First-principles data

## MgIr3Si7 (R-3c), r2SCAN structure
r2SCAN results
mean Fermi velocity v$_{F}$: 4.33 ×10⁵ m/s

## CH$_{3}$C(C)CH$_{2}$ on the Al-terminated (110) surface of Al$_{3}$Ta
rev-vdW-DF2 results
shortest interfacial C–Al bond, adsorbate C to surface Al: 1.95 angstrom
shortest interfacial C–Ta bond, adsorbate C to surface Ta: 2.45 angstrom
d$_{max}$(C-C) within the adsorbate: 1.52 angstrom
maximum C–H bond distance in the adsorbate: 1.11 angstrom

## AlN, H$_{\mathrm{i}}$-V$_{\mathrm{Al}}$ pair, charge -1, spin 1/2, about Cs symmetry, nucleus: Al with 4 N at 1.89 to 1.91 Å, 2.8 Å from the atom with the most spin
HSE06 results
remark: the isotropic part lacks core polarization
a$_{iso}$(²⁷Al): 3.59 MHz
²⁷Al anisotropic hyperfine constant b (A∥ = a + 2b): 0.36 MHz

## Ga/Ta-codoped ZrO$_{2}$ in the antipolar Pbca phase, 3.12 cation% Ga and 3.12 cation% Ta, fully relaxed, single Zr$_{30}$GaTaO$_{64}$ SQS
r²SCAN+rVV10 results
effective coordination number of O: 3.4
average length of bonds to O: 2.138 angstrom